GGA-PBEsol gives CaW4C4 (130) (space group I4/m) a surface energy of 2.31 J/m².
r²SCAN gives InGeSe (space group R-3m) (carriers: electrons, per-atom: 0.05) a superconducting temperature with 0.05 electrons per atom in r2SCAN of 5.3 K, a superconducting temperature by anisotropic theory with 0.05 electrons per atom in r2SCAN of 5.5 K, an electron-phonon coupling λ with 0.05 electrons per atom in r2SCAN of 1.00 and a logarithmic mean energy of the phonons that couple with 0.05 electrons per atom in r2SCAN of 6.7 meV.
HSE06 predicts that SrLa2C6 (space group P21/c) has a calculated least direct gap of 1.77 eV.
r²SCAN gives Lu6BeI12 (space group R-3) a volume of 37.2 Å³ per atom.
r²SCAN gives Sm2Zr3O9 (space group P-1) (remark: without LO-TO splitting) a top optical phonon of 794 cm⁻¹.
r²SCAN predicts that rock-salt ScSe (space group Fm-3m) has a bulk modulus of 89 GPa.
a learned potential, harmonic, on a structure that the potential relaxed and DFT didn't predicts that TiSnO4 (space group I41md) (element: Ti) has a lowest optical phonon at Γ (negative if imaginary) by a learned potential of 86 cm⁻¹, a highest phonon at Γ without the LO shift by a learned potential of 807 cm⁻¹, a lowest phonon among the waves that double the cell (negative if imaginary) by a learned potential of 42 cm⁻¹, a most imaginary phonon (negative, or 0 if there is none) by a learned potential of 0 cm⁻¹, a top of the phonon spectrum by a learned potential of 837 cm⁻¹ and a mean phonon frequency by a learned potential of 391 cm⁻¹.
r²SCAN predicts that Ba3Ga2Ge4 (space group Cmcm) has a calculated band gap of 0.00 eV.
r²SCAN gives Ba4Al6O13 (space group P63mc) a net moment of 0.00 μB per atom.
r²SCAN, from the Fermi surface predicts that ScZr3C4 (space group Pm-3m) has a mean plasma frequency of 4.92 eV.
r²SCAN+rVV10 predicts that RuInGa2 (space group P42nm) has a calculated least direct gap of 0.96 eV.
r²SCAN predicts that ordered CoFe2Te0.5Se2.5 (012) (space group Pmm2) has a surface energy of 0.19 J/m².
r²SCAN+U with independent particles and r²SCAN+U's gap, where absorption reaches 1 per μm predicts that BaLaMoTcO6 (space group Pc) (remark: by direct transitions alone, 0.26 eV above the indirect gap) has a photon energy at which absorption reaches 1 per μm of 1.92 eV.
r²SCAN gives Al2Ti3Si2O13 (space group P31m) a bulk modulus of 176 GPa.
r²SCANh gives Al2GeTe (space group I-42d) an energy of formation of -0.29 eV per atom.
r²SCAN, for the best-conducting or the mean polarisation gives delta-dinickel silicide (remark: above a zero of ε1 at 1.66 eV that is too damped to count) an energy of the lowest plasmon for the best-conducting or the mean polarisation of 21.58 eV.
r²SCAN predicts that Mg2Pt3O8 (space group C2/m) has a bulk modulus of 138 GPa.
a learned potential, on a structure that the potential relaxed and DFT didn't gives Pr3HfAs2F7 (space group P21/m) a volume by a learned potential, on a structure that it relaxed and DFT didn't of 15.61 Å³ per atom, a formation energy by a learned potential, on a structure that it relaxed and DFT didn't of -3.451 eV per atom and an energy above rivals by a learned potential, on a structure that it relaxed and DFT didn't of 71 meV per atom.
r²SCAN predicts that La2O2Te (lanthanum oxytelluride) (space group P-3m1) has a density of 6.41 g/cm³, an energy above competing phases of 111 meV/atom and a cohesive energy of 6.35 eV/atom.
r²SCAN+U predicts that Cs4Li3Fe2Cr3O16 (space group P3) has a calculated least direct gap of 0.82 eV and a calculated band gap with spin-orbit coupling of 0.79 eV.
r²SCAN, quasi-harmonic to first order predicts that Li2Ni5TiO8 (space group Immm) has a mean linear thermal expansion at 300 K by r2SCAN of 11.3 10⁻⁶/K, a mean linear thermal expansion from 300 to 1000 K by r2SCAN of 13.2 10⁻⁶/K, a mean Grüneisen parameter at 300 K by r2SCAN of 1.55 and a thermal pressure coefficient at 300 K by r2SCAN of 5.68 MPa/K.
r²SCAN+rVV10 predicts that CsKS (space group F-43m) has a density of 3.23 g/cm³, an energy above competing phases of 211 meV/atom and a cohesive energy of 2.69 eV/atom.
phonons alone in r²SCAN, at 300 K gives Sc4Nb5C4N5 (space group P-3m1) a mean free path of electrons at 300 K in r2SCAN of 4.3 nm.
PBEsol, with the gap widened to HSE06's predicts that SiC (carborundum) (space group Pnnm) (carriers: holes) has an electronic permittivity with the gap widened to HSE06's of 6.3 and a static permittivity with the gap widened to HSE06's of 9.9.